DFT results

With PBEsol at r2SCAN's lattice, we obtain for P on Ga's site in zinc-blende GaP (space group F-43m) (charge +1, Td symmetry) (remark: the cell may be too small) an interatomic distance d_P–P from the defect P, averaged over 4 adjacent P atoms (single-k-point calculation, 64-site supercell) of 2.319 Å.